First-principles data

RPBE ΔSCF on r2SCAN+rVV10 geometries gives a surface Co atom (bonded to 7 Si, and to B of the adsorbate; 0.5 Å below the adsorbate-free surface's top heavy atom) beside reacted BCl3 (split into BCl2 (on Co and Si) and Cl (on Co and Si)) on CoSi2(111) (bare, Si-Co-Si termination) (θ = 0.91 nm⁻²) (remark: its lab check passed, but had no case like this; its calibration, in a metal, may not carry over; other products may be lower) a BE(Co 2p3/2) relative to the Fermi edge with single-line experimental calibration of 778.87 eV.
HSE06 on r2SCAN geometries gives an O atom (bonded to 3 In and 1 Ga at 1.97 to 2.34 Å) in amorphous oxide with a metal composition of In:Ga:Zn = 2:1:1 (quenched sample no. 2, free of defects) (remark: such values missed their lab check; a learned potential made the glass) a ¹⁷O QCC (C_Q) of -3.89 MHz.
HSE06 on r2SCAN geometries gives an In atom (neighbours O at 2.09, 2.10, 2.13, 2.15, 2.42 and 2.51 Å; nearest metal Ga at 3.09 Å; 2.32 Å from the defect) at an O vacancy (charge +1; the missing O was bonded to 2 In and 2 Ga; nearest metals In at 2.1 Å, Ga at 2.3 Å, In at 2.3 Å, Ga at 2.4 Å and In at 3.0 Å) in amorphous oxide with a metal composition of In:Ga:Zn = 3:2:1 (remark: not checked against measurements; a learned potential made the glass; it may ionize in a larger cell; this method's Ga and In couplings were 30 to 70% too small in two measured radicals; the isotropic part lacks core polarization; this form is never the stable one in HSE06) an a_iso(¹¹⁵In) of 160 MHz, an A_min(¹¹⁵In) (hyperfine principal value of smallest magnitude) of 159 MHz, a ¹¹⁵In HFCC (intermediate-magnitude principal component) of 160 MHz and a ¹¹⁵In hyperfine coupling tensor principal component (largest in magnitude) of 162 MHz.
HSE06 on r2SCAN+rVV10 geometries gives a freestanding ZrO2 membrane with (110) faces and 6 cation layers, derived from the tetragonal P42/nmc polymorph (orientation referred to a 3.6 Å × 3.6 Å × 5.2 Å cell, in-plane strain ε_xx = ε_yy = -3%, uncovered faces) (remark: not checked against measurements; it may have no barrier to the lower form; only metastable; the k-mesh can miss a band edge) an electron affinity from the bulk CBM, averaged over both surfaces of 3.51 eV.
optB88-vdW//rev-vdW-DF2 gives the Mo(111) surface reaction H* + AlI* → HI* + Al* (remark: this method puts whole depositions too far uphill) a reaction energy with each species adsorbed separately of 1.80 eV.
r2SCAN meta-GGA gives the 14 O atoms (those within 4 Å of the defect) at an O vacancy (charge 0; the missing O was bonded to 1 In, 1 Ga and 1 Zn; nearest metals Ga at 1.8 Å, In at 2.1 Å, Zn at 2.4 Å, Ga at 2.8 Å and Ga at 3.2 Å) in InGaZnO4 with an amorphous structure (remark: not checked against measurements; a learned potential made the glass; it may ionize in a larger cell) an average initial-state O 1s core-level binding energy shift relative to the same atoms in the defect-free structure of 0.06 eV.
r2SCAN+rVV10 gives amorphous SiO2 with 2.1 OSiMe3 and 2.1 OH per nm², with adsorbed HfI4 (molecular adsorption, coverage 0.69 nm⁻²) (remark: distant slab atoms move, so it may depend on the cell's size; one small patch, and a learned potential made the glass; the surface is metastable, as it has a lower form) a shortest bond from adsorbate Hf to surface O of 2.30 Å and a largest change in Hf-I bond length on adsorption of 0.140 Å.
r2SCAN meta-GGA gives tetragonal Ga8CoLu2 (P4/mmm, No. 123) (r2SCAN lattice parameters and atomic positions) a product of bulk resistivity and electron mean free path for current along a, with constant mean free path of 11.1 ×10⁻¹⁶ Ω m², a (ρ₀λ)_c, constant mean free path of 28.2 ×10⁻¹⁶ Ω m² and a ρ·λ (constant-MFP model, with ρ taken as 3/Tr σ) of 13.9 ×10⁻¹⁶ Ω m².
HISS + transition-state theory with r2SCAN prefactors predicts that H at an interstitial site in amorphous In-Ga-Zn oxide (In:Ga:Zn = 2:2:1 at. ratio) (S3 (168-atom structural model)) (remark: a learned potential made the glass; the activation energy is too high, to judge by measurements) has a base-10 logarithm of the defect diffusivity in cm²/s at 100 °C in the +1 charge state of -19.2, a base-10 logarithm of the defect diffusivity in cm²/s at 200 °C in the +1 charge state of -15.6, a base-10 logarithm of the defect diffusivity in cm²/s at 300 °C in the +1 charge state of -13.2 and a base-10 logarithm of the defect diffusivity in cm²/s at 400 °C in the +1 charge state of -11.5.
HSE06 hybrid DFT gives wurtzite-type AlN with indium substituted on 4.17% and lutetium on 4.17% of the cation sites (relaxed lattice parameters and positions (zero stress), one Al44In2Lu2N48 SQS, no configurational averaging) (remark: the same calculation in r2SCAN+rVV10 missed its lab check) a thickness-extensional coupling factor squared, k_t² of 7.7 %.
r2SCAN+rVV10 predicts that vacancy-compensated Al-doped Pca2₁ ZrO2, Al on 6.25% of cation sites and vacancies on 1.56% of O sites ((001) layer under equibiaxial strain of 0%, one Zr30Al2O63 special quasi-random cell, domain-wall-free switching through Pbcm with oxygen displaced across the cation layers) has an average relative displacement of anions and cations on polarization reversal of 0.780 Å and a mean effective charge of an anion over its switching displacement of -2.01 e.
scalar-relativistic Hartree-Fock predicts that a single gas-phase pair of neutral Br and Pd atoms (lowest state found, head-on (180° c.m. scattering), c.m. energies) (remark: not checked against measurements) has a closest-approach distance at 1000 eV of 0.650 Å and a closest-approach distance at 3000 eV of 0.4648 Å.
rev-vdW-DF2 predicts that PF2O/Ir(111) has a net charge of the adsorbed species by Bader analysis of -0.23 e, an adsorbate-induced work function change, one adsorbate per 1.03 nm² of 0.21 eV and a highest-frequency harmonic mode of the adsorbate of 971 1/cm.
r2SCAN meta-GGA predicts that a-In-Zn-O (In:Zn = 1:2) containing an H_i defect (defect charge -1, H bridging two Zn at 1.66 and 1.72 Å, H to nearest O 2.39 Å) (remark: a learned potential made the glass; this method's wavenumbers just missed their lab check) has a highest harmonic vibrational frequency of H of 1393 1/cm and a Bader charge of the hydrogen atom of -0.41 e.
optB88-vdW//rev-vdW-DF2 predicts that cleavage of hydrogen from surface-bound CHOH, with COH and H both staying adsorbed, on NbSi2(10-12) terminated by silicon (remark: the same calculation in rev-vdW-DF2 missed its lab check; the surface itself rearranges) has an activation barrier relative to the adsorbed reactant of 0.81 eV.
HSE06-D3(BJ)//r2SCAN+rVV10 gives the reaction CF3COOH → O2CCF3* + H* (opening one of the surface's Si-N bonds) on amorphous Si3N4, surface groups: 4.3 NH2/nm² + 4.3 NH/nm² (1.16 nm² periodic slab model) (remark: not checked against measurements; its edge-sharing tetrahedra may be unusually reactive; one patch of a glass that a learned potential made; the slab has a lower form) a reaction energy to the adsorbed products, relative to the separated reactants of -1.38 eV.
RPBE//rev-vdW-DF2 predicts that WOF/W(110) (remark: the same calculation in rev-vdW-DF2 missed its lab check on binding energies) has a harmonic Gibbs free energy of adsorption at 10 Pa and 200 °C of -3.87 eV, a harmonic Gibbs free energy of adsorption at 10 Pa and 300 °C of -3.58 eV and a harmonic Gibbs free energy of adsorption at 10 Pa and 400 °C of -3.29 eV.
DD-PBE0 predicts that a substitutional fluorine impurity (F_O) in an amorphous oxide of Ga and Zn in the atomic ratio 1:5 (O site originally coordinated by Ga (1.81 Å) and two Zn (1.86 and 1.92 Å)) (remark: a learned potential made the glass; not checked against measurements; one site in one model) has an O vacancy filling energy relative to ½F2 (q = 0 empty, q = +1 filled, E_F at the CBM, negative if exothermic) of -3.71 eV and an O vacancy filling energy relative to ½F2 (q = +2 empty, q = +1 filled, E_F at the CBM, negative if exothermic) of -4.64 eV.
PBEsol ΔSCF on r2SCAN+rVV10 geometries gives a C atom (bonded to 3 H and O; one of 4 alike) of intact adsorbed Hf(OMe)4 on 0.25 ML O(hcp)/Ru(0001)-(2×2) (θ = 0.99 nm⁻²) (remark: its lab check passed, but had no case like this) a BE(C 1s) relative to the Fermi edge with single-line experimental calibration of 285.75 eV.
PBEsol on rescaled r2SCAN geometries (VASP) predicts that Sc on Ga's site at the intrinsic stacking fault on (111) in GaP (F-43m) (charge 0) (remark: not checked against measurements) has a segregation energy at the site closest to the fault plane (negative = bound) of -0.106 eV.
r2SCAN+rVV10 predicts that the etch step (*Si)(*SiF)2SiF + HF(g) → (*SiF)2SiF2 + *SiH (HF breaking the Si-Si back bond) on Si(110), with one F on each top Si atom (1.25 nm² cell) (remark: this method missed its lab check on barriers) has a barrier height ΔE‡ above the adsorbed pre-reaction complex of 1.64 eV, a TS energy relative to isolated reactants of 1.35 eV, a backward activation energy E_a,b of 2.23 eV and an overall reaction barrier, taken as the greatest climb from any state to one after it of 1.64 eV.
r2SCAN meta-GGA gives an O atom (bonded to 2 Ga and 2 Zn; 3.40 Å from the defect) at interstitial H (charge +1; as a hydroxyl; nearest metals Zn at 2.3 Å, Zn at 2.5 Å, Ga at 2.5 Å, In at 2.9 Å and Ga at 3.0 Å) in amorphous oxide with a metal composition of In:Ga:Zn = 1:1:2 (remark: not checked against measurements; a learned potential made the glass; without the cell's charged background, about 0.2 eV higher per unit of positive charge; with the core hole its sign may differ) an initial-state oxygen 1s core-electron binding energy minus its mean value in the film without defects of 0.13 eV and an O 1s binding energy shift in the initial-state approximation, relative to the same atom without the defect of 0.11 eV.
HSE06 ΔSCF on r2SCAN geometries gives a Ga atom (neighbours O at 1.85, 1.87 and 1.89 Å; H at 1.56 Å; nearest metal In at 2.83 Å; 1.56 Å from the defect) at an O vacancy holding one H (charge -1; as H on metal; the missing O was bonded to 1 Ga and 3 Zn; nearest metals Ga at 1.7 Å, Zn at 2.0 Å, Zn at 2.5 Å, Zn at 2.6 Å and Zn at 3.3 Å) in amorphous oxide with a metal composition of In:Ga:Zn = 1:1:4 (remark: not checked against measurements; a learned potential made the glass; it may ionize in a larger cell; metals trap two of the electrons, and in HSE06 such forms are almost never as stable as charge +1; includes a lasting rearrangement of the glass; without the cell's charged background, about 0.2 eV higher per unit of positive charge) a Ga 2p chemical shift in binding energy, referenced to the average of all Ga sites in the defect-free film of 0.24 eV.
ωB97M-V//ωB97X-D3(BJ) gives the gas-phase dissociative electron attachment e⁻ + AsCl2Br → AsCl2 + Br⁻ (remark: not checked against measurements) a thermochemical threshold at 0 K of -0.75 eV.